Simulation summary

Calculations on LiBSiS4 (I-4) with PBEsol yield an orientationally averaged refractive index in the long-wavelength limit of 2.330 and a birefringence (n_e − n_o) of 0.024.